Computed values

DFT (r2SCAN) run on Fe₃Co₄ [C2/m] finished: maximum local magnetic moment = 2.95 μB, spontaneous magnetization = 2.35 T, unsigned degree of spin polarisation at E_F = 50 %, min(E_non-FM) − E_FM = 232 meV per magnetic atom
DFT (r2SCAN) run on Zr2Ge3 [Fdd2] finished: total magnetic moment per atom = 0.0 μB per atom